First-principles data

crystal & space group & case & theory & remark & result \\
\hline
BaCu$_{4}$As$_{2}$ & R$\bar{3}$m & (10$\bar{1}$0) surface plane, film 3.6 angstroms in thickness & PBEsol & - & work function 3.76 eV \\
AgTlO$_{2}$ & R$\bar{3}$m & (11$\bar{2}$0) surface plane, film 12.0 angstroms in thickness & MS-PBEl & doubtful: it includes the strain energy of another functional's geometry & surface energy 0.39 J/m2 \\
Mn$_{3}$Sb$_{2}$ & R$\bar{3}$m & (10$\bar{1}$1) surface plane, film 9.0 angstroms in thickness & PBEsol & doubtful: the cells may be in different spin or electronic states, so their differences needn't come from the stated change & density of states within about 0.2 eV of the Fermi level 0.938 states/eV per atom; spin polarisation near the Fermi level 2.57 %; largest spin moment on one atom 2.688 μB \\
ZrS$_{2}$Br$_{2}$ & - & Cl$_{Br}$ center in a sheet, with 6.25% chlorine & PBEsol & doubtful: the result may have an error that comes from the set-up or the analysis & ionization energy 6.14 eV \\
HT-TiPtGe & Pnma & (010) surface plane, film 3.9 angstroms in thickness & PET-MAD-S 1.6 (machine-learned potential) & - & surface energy 1.77 J/m2 \\
Ti4MoCo3 & P4/mmm & - & r2SCAN & - & density of states within about 0.2 eV of the Fermi level 0.904 states/eV per atom \\
Ni$_{5}$Al$_{3}$ & Pbam & (100) surface plane, film 9.9 angstroms in thickness & r2SCAN+rVV10 & - & surface energy 2.66 J/m2 \\
Mg$_{2}$Pb$_{2}$Se$_{3}$Te & P1 & (010) surface plane, film 8.3 angstroms in thickness & HISS+SOC & - & electron affinity 3.63 eV \\